Computed values

Formula & Symmetry & Case & Functional & E$_f$ [eV] \\
\hline
BiAuPd$_4$Mg$_2$ & #166 & neutral Mg-on-Bi antisite, 32-atom supercell, referenced to the pure elements & r²SCAN+SOC & -1.16 \\